Computed values

Calculations on an In atom (bonded to 5 O; 2.90 Å from the defect) at interstitial H (charge -1; as a hydroxyl; nearest metals In at 2.5 Å, In at 2.7 Å, Ga at 2.8 Å, In at 2.8 Å and In at 2.9 Å) in amorphous In-Ga-Zn-O (In:Ga:Zn = 2:2:1) with HSE06 on r2SCAN geometries (remark: such values missed their lab check, which had only other elements; a learned potential made the glass; metals trap two of the electrons, and in HSE06 such forms are almost never as stable as charge +1) yield a ¹¹⁵In quadrupolar coupling constant C_Q of -367 MHz.
With HSE06 on r2SCAN geometries, we obtain for an In atom (bonded to 5 O and 1 H; to 5 O without the defect; 2.07 Å from the defect) at an O vacancy holding one H (charge -1; as H on metal; the missing O was bonded to 3 In and 1 Zn; nearest metals Zn at 1.6 Å, In at 2.1 Å, In at 2.2 Å, In at 3.6 Å and In at 3.7 Å) in amorphous In-Ga-Zn oxide (In:Ga:Zn = 4:1:1) (remark: such values missed their lab check, which had only other elements; a learned potential made the glass; it may ionize in a larger cell; metals trap two of the electrons, and in HSE06 such forms are almost never as stable as charge +1; includes a lasting rearrangement of the glass) a ¹¹⁵In quadrupolar coupling constant C_Q of 243 MHz.
With LAK on r2SCAN geometries, we obtain for an In atom (bonded to 6 O; 2.94 Å from the defect) at interstitial H (charge +1; as a hydroxyl; nearest metals Ga at 2.4 Å, In at 2.6 Å, In at 2.7 Å, In at 2.9 Å and In at 3.0 Å) in amorphous In-Ga-Zn-O (In:Ga:Zn = 1:2:1) (remark: such values missed their lab check, which had only other elements; a learned potential made the glass) a ¹¹⁵In quadrupolar coupling constant C_Q of -112 MHz.
Calculations on an In atom (bonded to 5 O; 3.53 Å from the defect) at an O vacancy (charge +2; the missing O was bonded to 2 In, 1 Ga and 1 Zn; nearest metals Zn at 2.5 Å, In at 2.8 Å, Ga at 2.8 Å, In at 3.3 Å and In at 3.5 Å) in amorphous In-Ga-Zn-O (In:Ga:Zn = 3:2:1) with HSE06 on r2SCAN geometries (remark: such values missed their lab check, which had only other elements; a learned potential made the glass; includes a lasting rearrangement of the glass; the sign means little, as η is near 1) yield a ¹¹⁵In quadrupolar coupling constant C_Q of 167 MHz.